Simulation summary

[r²SCAN+rVV10] free-standing ZrO2 slab (parent phase: monoclinic P21/c, orientation: (001), cation layers: 6), 2×1 cell, bare, doped with 1 Zn for Zr and 1 O vacancy per 54 Å² cell, dopants in the second cation layer (remark: not checked against measurements): mean effective coordination number of Zn = 4.2, mean bond length of Zn = 1.984 Å, mean Bader charge of Zn = 1.33 e, shortest distance from Zn to O vacancy = 2.98 Å, mean change in the bond vectors far from the dopants = 0.03 Å
[r²SCAN+rVV10] free-standing slab model of the anatase (I41/amd) TiO2 (101) surface containing 6 cation layers, 2×1 cell, bare, doped with 1 Zn for Ti and 1 O vacancy per 39 Å² cell, dopants in the second cation layer (remark: not checked against measurements): mean effective coordination number of Zn = 4.8, mean bond length of Zn = 2.005 Å, mean Bader charge of Zn = 1.39 e, shortest distance from Zn to O vacancy = 2.01 Å, mean change in the bond vectors far from the dopants = 0.02 Å